When the aqueous cleavage of the Ge-O bond of Ge(GeH3)3-OH (a cluster model of germanium) by HF2⁻ (with 3 extra explicit water molecules and 1 M etchant, via an associative route other than the lowest route identified) is calculated with ωB97M-V/C-PCM//B3LYP-D4 (remark: this method missed its lab check; rough, as a constrained structure stands in for a saddle), the Gibbs free energy barrier at 25 °C (largest rise from the reactants or any preceding minimum) is 61.0 kJ/mol.